surface reaction between RuF5* and AlH3* giving AlH3F* and RuF4* on ruthenium (0001); rev-vdW-DF2 (remark: this method missed its lab check); activation barrier from the separately adsorbed reactants: 0.21 eV
the reaction Ir(acac)* + O* → Ir* + CH3C(O)2CHC(CH3)O* on Ir(211), acac: acetylacetonate; RPBE//rev-vdW-DF2 (remark: the barrier may be too low, as DFT didn't follow the whole path; only an estimate, as no saddle converged); activation barrier from the separately adsorbed reactants: 1.61 eV